Q: What does DFT-PBEsol give for orthorhombic Ta4VW (Pmmm) (superlattice with a 1 + 1 repeat)?
A: The density of states within about 0.4 eV of the Fermi level is 1.219 states/eV per atom.

Q: What does PBEsol+SOC give for tetragonal AuCu2S2 (I4/mmm)?
A: The density of states within about 0.4 eV of the Fermi level is 0.203 states/eV per atom.